{"formula": "Zn-Si co-doped h-BN-like AlN (16.7% Zn, 16.7% Si of cation sites), constrained to be planar", "case": "Al32Zn8Si8N48 SQS supercell, one configuration, coherent with wurtzite (0001) at -1% biaxial strain", "xc": "r2SCAN+rVV10", "ECN(N)": 3.3, "d_mean(N), bond length [angstrom]": 1.790}
{"formula": "cubic rocksalt (B1) AlN with magnesium and tin substituting 8.33% and 8.33% of the cations, respectively", "case": "no applied stress, one SQS realization with cell contents Al40Mg4Sn4N48", "xc": "r2SCAN+rVV10", "ECN(N)": 5.9, "d_mean(N), bond length [angstrom]": 2.050}
{"formula": "zinc-blende-type GaN alloyed with Li and Hf at cation fractions of 12.5% and 25%, respectively", "case": "no applied stress, one SQS realization with cell contents Ga30Hf12Li6N48", "xc": "r2SCAN+rVV10", "ECN(N)": 3.9, "d_mean(N), bond length [angstrom]": 1.989}
{"formula": "layered hexagonal (held flat) AlN with Zn on 16.7% of the cation sites and Hf on 16.7% of the cation sites", "case": "clamped to the wurtzite phase's (0001) plane at +2% biaxial strain, one quasi-random Al32Zn8Hf8N48 cell", "xc": "r2SCAN+rVV10", "ECN(N)": 3.8, "d_mean(N), bond length [angstrom]": 1.924}